## N at the asymmetric 52.2° grain boundary (3 -4 0)/(2 -11 10) (Σ75) in bcc Mo, lowest arrangement found, 1.34 solute atoms per nm²
DFT-PBEsol results
remark: not checked against measurements
average E_seg per solute atom with respect to the preferred site in bulk Mo, negative if bound: -2.11 eV

## Cl diffusion along the coincidence interface of Mo(110) with Ti-terminated TiN(111), domain-matched at 14:13 surface unit cells, 0.8° twist, TiN carrying strains of 0.2% and -2.7%
DFT-PBEsol results
remark: the same calculation in r2SCAN missed its lab check; an idealized interface
ΔE for moving the solute from its most stable bulk Mo site to the segregation site (negative = downhill): -1.34 eV